Within transition-state theory on r²SCAN+rVV10 with PBEsol's prefactor, a single Ru adatom on Rh(110) (remark: this method missed its lab check on barriers; functionals disagree on its spin; the slab's magnetism may be an artefact) is found to have a per-path rate constant for hopping in the direction with the second-lowest barrier at 25 °C of 8e-17 s⁻¹, a per-path rate constant for hopping in the direction with the second-lowest barrier at 100 °C of 3.9e-11 s⁻¹, a per-path rate constant for hopping in the direction with the second-lowest barrier at 250 °C of 0.00012 s⁻¹ and a per-path rate constant for hopping in the direction with the second-lowest barrier at 400 °C of 0.45 s⁻¹.
Substitutional boron on the silicon site neighboring substitutional phosphorus on the silicon site (B_Si–P_Si) in quartz (SiO₂) (space group No. 154) (charge +1, spin 1/2, about C1 symmetry, nucleus: O with 1 B at 1.47 Å and 1 Si at 1.67 Å, with the most spin) was studied in PBEsol on HSE06 geometries, where its a_iso(¹⁷O) equals -20.8 MHz, its uniaxial hyperfine constant b of the oxygen-17 nucleus (A∥ = a + 2b) equals -60.1 MHz, its ¹⁷O quadrupolar coupling constant C_Q equals 7.31 MHz and its spin-up minus spin-down electron count in the atom's Voronoi cell equals 0.379 electrons.
Within r²SCAN-D4//ωB97X-D3(BJ), the gas-phase dissociative ionization e⁻ + PtBr2(CO)2 → PtBr(CO)2⁺ + Br + 2 e⁻ (remark: not checked against measurements) is found to have a thermodynamic threshold energy at 0 K of 11.30 eV.
Within r2SCAN, substitutional aluminum on the titanium site neighboring hydrogen in an interstitial position (Al_Ti–Hᵢ) in anatase (TiO₂) (charge 0, atom: O with 1 H at 0.98 Å, 1 Al at 1.96 Å and 2 Ti at 2.10 to 2.22 Å, 1.0 Å from the defect) is found to have an O Bader charge q (ground state) of -1.38 e and a defect-induced change in the Bader charge on oxygen of -0.22 e.
Within r2SCAN, substitutional germanium on the phosphorus site (Ge_P) in zinc-blende InP (space group No. 216) (lowest-energy configuration for each charge state) is found to have a lowest eigenvalue of the elastic dipole tensor in charge state 0 (positive for lattice expansion) of -0.7 eV, an intermediate principal elastic dipole component, charge 0 (sign convention: positive = expansive) of 4.7 eV and a largest principal value of the elastic dipole tensor in charge state 0 (positive for lattice expansion) of 4.7 eV.
Within HSE06 on r²SCAN+rVV10 geometries, a 3-layer stack of GaS in AbbA BaaB AbbA stacking (bottom-up stacking notation, uppercase anions) (remark: not checked against measurements) is found to have a layer 2 character of the conduction-band minimum (bottom layer = 1) of 52 % and a layer 3 character of the conduction-band minimum (bottom layer = 1) of 24 %.
Within PBE0-D3(BJ) on r²SCAN+rVV10 geometries, the reaction Si-C + H2 → Si-H + H-C of one molecule with one Si-C bond in a-SiC:H with 42 at.% H (modeled as Si₄₀C₄₄H₆₀) (one representative bond, d(Si–C) = 1.88 Å, attacked Si bound to 1 H + 3 C, leaving C to 2 H + 2 Si, angles to the bond at C = 108°, 111°, 112°) (remark: the glass is a bond-switching model) is found to have a calculated Γ-point band gap of the cell before the molecule is introduced of 4.47 eV, a calculated zone-centre energy gap of the cell before the neighbouring molecule reacts of 4.47 eV, a calculated HOMO–LUMO gap of the transition-state cell at Γ of 4.46 eV and a calculated supercell band gap at Γ in the product state of 4.39 eV.
WSe₂ (4 layers, AbA BcB CaC BcB from bottom to top) (bottom-up stacking notation, uppercase anions) was studied in rev-vdW-DF2 with spin-orbit coupling (remark: not checked against measurements), where its layer 1 character of the conduction-band minimum (bottom layer = 1) equals 28 %, its layer 2 character of the conduction-band minimum (bottom layer = 1) equals 38 %, its layer 3 character of the conduction-band minimum (bottom layer = 1) equals 23 % and its layer 4 character of the conduction-band minimum (bottom layer = 1) equals 11 %.
Within B3LYP-D4/C-PCM with no outer waters, [Cu(NH₃)₂(H₂O)₄]2+ (solvent: water) (octahedral coordination, spin doublet) is found to have a Cu–NH3 bond length of 1.989 Å, a shortest bond distance between copper and an aqua ligand of 2.219 Å and a longest Cu–OH2 bond length of 2.278 Å.
the reaction Al(CH3)* → Al* + CH3* on Al-terminated RuAl(100) was studied in r²SCAN+rVV10//rev-vdW-DF2 (remark: this method puts whole depositions too far uphill), where its reaction energy for separately adsorbed reactants and products equals -0.04 eV.
the reaction CH2CH* → CH2C* + H* on Al/Sc-terminated Al3Sc(111) was studied in rev-vdW-DF2, where its d(C–H) at the transition state for the bond being cleaved equals 1.61 Å, its magnitude of the imaginary frequency at the transition state in the rigid-slab approximation equals 1158 cm⁻¹, its Bader charge on the adsorbate in the transition state (net) equals -1.87 e and its zero-point vibrational energy correction to the forward reaction barrier equals -0.15 eV.
substitutional As at the Ni site 3.8 Å below the Si-terminated NiSi₂(111) surface was studied in rev-vdW-DF2, where its Δz of As from the topmost clean-surface atoms (positive outward) equals -3.54 Å, its off-center displacement of As equals 0.27 Å, its shortest d(As–Si) equals 2.53 Å, its AIM atomic charge q_As equals -0.66 e and its largest atomic displacement in the host lattice equals 0.53 Å.